Calculated properties

## tetragonal gold monobromide (No. 141), at 6 GPa
r2SCAN meta-GGA results
electron effective mass: 0.13 m₀

## monoclinic GaIn2PAs2 (No. 8)
SCAN results
electron effective mass: 0.03 m₀

## cubic BiLiCs2Br6 (No. 225), +0.5% axial strain in the [111] direction
PBE+D3 results
remark: doubtful
electron effective mass: 0.49 m₀

## orthorhombic CaRbBr2I (No. 51), -2.4% axial strain in the [001] direction
DFT-LDA results
electron effective mass: 0.33 m₀

## SnWO5 (I4mm)
GGA-PBE results
remark: doubtful
electron effective mass: 0.98 m₀

## orthorhombic InAl2Sc3N6 (No. 25)
GGA-PBEsol results
electron effective mass: 0.41 m₀

## tetragonal ordered Sc0.8In0.2N (No. 139)
mBJ results
electron effective mass: 0.40 m₀

## wurtzite aluminium antimonide, (11-20) in-plane biaxial strain of +1%, no out-of-plane cell relaxation
GGA-PBE results
electron effective mass: 0.15 m₀
experiment: unstrained AlSb (F-43m): electron mass = 0.3 m_e (approximate)

## cubic perovskite barium titanium oxide, +3% isotropic strain within the (001) plane
GGA-PBE results
electron effective mass: 0.65 m₀
experiment: unstrained BaTiO3 (phase not stated): electron mass = 10 m_e (smallest effective mass, slightly oxygen-deficient)

## tetragonal ordered Sc0.5In0.5N (No. 123)
r2SCAN+rVV10 results
electron effective mass: 0.14 m₀

## triclinic K4TeO5 (No. 2)
GGA-PBEsol results
electron effective mass: 0.48 m₀

## rhombohedral TiHfPb2O6 (No. 160), (11-20) in-plane biaxial strain of +1.5%, no out-of-plane cell relaxation
GLLB-SC results
electron effective mass: 1.49 m₀